r2SCAN on HSE06 geometries gives N on O's site next to N on O's site in theta-Al2O3 (space group C2/m) (charge -1, spin 1/2, on the O site with 3 Al at a mean 1.79 Å and the O site with 3 Al at a mean 1.79 Å, about C2h symmetry, nucleus: O with 3 Al at 1.78 to 1.87 Å, 2.92 Å from the atom with the most spin, mean of 4 alike) (remark: this charge is never the stable one; in a test radical the isotropic part was over 25% off the all-electron value) an isotropic ¹⁷O hyperfine constant A_iso of -2.62 MHz and a uniaxial hyperfine constant b of the oxygen-17 nucleus (A∥ = a + 2b) of -1.28 MHz.
DD-PBE0 on HSE06 geometries predicts that the Vac_{O}-Al_{Hf} associate in orthorhombic HfO2 (space group #29) (charge 0, spin 1/2, on the O site with 4 Hf at a mean 2.18 Å, about C1 symmetry, nucleus: O with 4 Hf at 2.12 to 2.32 Å, 4.12 Å from the atom with the most spin) (remark: the electron may be partly the host's own) has an isotropic ¹⁷O hyperfine constant A_iso of -8.18 MHz, a uniaxial hyperfine constant b of the oxygen-17 nucleus (A∥ = a + 2b) of -3.06 MHz and a spin density integrated over the atom's Voronoi cell of 0.052 electrons.
PBEsol on HSE06 geometries gives Ca on Zr's site next to a vacancy of O in monoclinic ZrO2 (space group P21/c) (charge +1, spin 1/2, on the O site with 3 Zr at a mean 2.09 Å, about C1 symmetry, nucleus: O with 2 Zr at 2.15 to 2.25 Å and 1 Ca at 2.27 Å, with the most spin) (remark: this charge is never the stable one) an isotropic ¹⁷O hyperfine constant A_iso of -22.5 MHz, a uniaxial hyperfine constant b of the oxygen-17 nucleus (A∥ = a + 2b) of -86.3 MHz, a CQ(¹⁷O) of -9.61 MHz and a spin density integrated over the atom's Voronoi cell of 0.591 electrons.